[r2SCAN] orthorhombic TaNbFe2B2 [Amm2, orthorhombic], Cu_Fe center (next to 1 B, 4 Fe, 1 Nb and 4 Ta), 1 in 10: substitution energy = 0.58 eV
[r²SCAN+rVV10] rhombohedral Ga3Al5As4Sb4 [R3m, rhombohedral], S_Sb center (site 4 of 4), 1 in 12 (remark: doubtful: it includes the strain energy of another functional's geometry): substitution energy = -0.71 eV
[AM05] Pd7CuAs2 [I4/mmm], Si substituting for As, 1 in 6 (remark: doubtful: it includes the strain energy of another functional's geometry): substitution energy = -1.07 eV
[r²SCAN+SOC] orthorhombic HfNb2P [Cmcm, orthorhombic], Mo_Hf center, 1 in 6: substitution energy = 1.53 eV
[PBEsol] cubic Mn3SnC [Pm-3m, cubic], N_C center, 1 in 7: substitution energy = -0.94 eV
[HSE06] hexagonal ZrFe3B2 [P6/mmm, hexagonal], Ga_B center, 1 in 12 (remark: doubtful: it includes the strain energy of another functional's geometry): substitution energy = 0.40 eV
[HSE06] orthorhombic LiH2SeI [Pmma, orthorhombic], As_Se center, 1 in 8 (remark: doubtful: it includes the strain energy of another functional's geometry): substitution energy = 1.47 eV
[SG4] cubic Cu3NiTe4 [P-43m, cubic], Br_Te center, 1 in 16 (remark: doubtful: it includes the strain energy of another functional's geometry): substitution energy = -0.54 eV